First-principles data

AlFe10B3 (Fm-3m)
functional: PBEsol+DMFT at 600 K with a fixed double counting, paramagnetic
paramagnet's gap by DMFT: 0.0 eV
mass enhancement by DMFT: 2.85
electronic heat capacity coefficient γ by DMFT, per formula unit: 292.5 mJ/(mol K²)
largest instantaneous local moment along one axis by DMFT: 2.17 μB
paramagnet's largest lasting local moment along one axis by DMFT: 1.35 μB

Zr23S32 (P1)
functional: r2SCAN meta-GGA
formation energy: -1.81 eV per atom

B20 TcSi
functional: r2SCAN meta-GGA
density: 7.84 g/cm³
energy above competing phases: -17 meV/atom
cohesive energy: 5.99 eV/atom
states at Fermi level: 0.68 per eV per atom
measured: density 7.848 g/cm³ (X-ray)

Ni5B2 (C2/c)
functional: r2SCAN+DMFT at 600 K with a fixed double counting
magnetic ions' share of the states at the poorer edge of the gap by DMFT, taken as 0 if there is no gap or a wide band sets it: 0.00 %

ordered In2Se0.5S2.5 (Imma)
functional: r2SCANh
computed least direct gap: 1.61 eV
computed band gap with spin-orbit coupling: 1.52 eV
density: 4.80 g/cm³
energy above competing phases: -2 meV/atom

Ta2TiB2 (P4/mbm)
functional: r2SCAN, quasi-harmonic to first order
mean linear thermal expansion at 300 K by r2SCAN: 5.6 10⁻⁶/K
mean linear thermal expansion from 300 to 1000 K by r2SCAN: 6.7 10⁻⁶/K
mean Grüneisen parameter at 300 K by r2SCAN: 1.48
thermal pressure coefficient at 300 K by r2SCAN: 4.04 MPa/K

V2InO6 (Cm)
functional: HSE06 hybrid DFT
remark: the magnetic order is undecided
largest atomic moment: 0.69 μB
magnetisation: 0.09 T
lead of parallel spins over the best other order: 0.0 meV per magnetic atom

Pb2NaS3 (Immm), (105) face
functional: r2SCAN meta-GGA
surface energy: 0.31 J/m²

ZrGe2O6 (P-31m)
functional: r2SCAN meta-GGA
volume: 10.4 Å³ per atom

Ti2Cr2LaCa3O12 (P1)
functional: HSE06 hybrid DFT
magnetic moment: 0.00 μB per atom

Mn3Se4O12 (P2_1/c)
functional: r2SCAN+U+rVV10
volume: 13.3 Å³ per atom

Sc3Co2Ge3 (Cmcm), (010) surface
functional: r2SCAN meta-GGA
work function: 3.41 eV

In3PdSr (Pnma), (101) face
functional: r2SCAN meta-GGA
work function: 3.29 eV

ScSe5 (P21/c)
functional: r2SCAN meta-GGA
bulk modulus: 17 GPa

LiTl2GaF6 (Fm-3m)
functional: r2SCAN meta-GGA
formation energy: -2.61 eV per atom

InCs3O3 (P2_1/c)
functional: r2SCAN meta-GGA
density: 5.27 g/cm³
energy above competing phases: -21 meV/atom
cohesive energy: 3.37 eV/atom